Calculated properties

## HfPdCuSn2 in I-4m2
BEEF-vdW results
density of states within about 0.2 eV of the Fermi energy: 0.425 states/eV per atom

## LaAuIn5 in P4/mmm
LDA results
density of states within about 0.2 eV of the Fermi energy: 0.418 states/eV per atom